Mg3CdTe4 (P-43m), interstitial K, an ordered alloy by r2SCAN+rVV10 => QTAIM charge of the K atom with the defect in the +1 charge state 0.68 e
YAl₃N₄ (Cm, #8), K substitutional on Y (K_Y), atomically ordered alloy by r²SCAN (remark: this charge state isn't settled) => QTAIM charge of the K atom with the defect in the +4 charge state 0.74 e, QTAIM charge of the K atom with the defect in the +3 charge state 0.74 e, QTAIM charge of the K atom with the defect in the +1 charge state 0.72 e, QTAIM charge of the K atom with the defect in the 0 charge state 0.71 e, QTAIM charge of the K atom with the defect in the -1 charge state 0.69 e, QTAIM charge of the K atom with the defect in the -2 charge state 0.67 e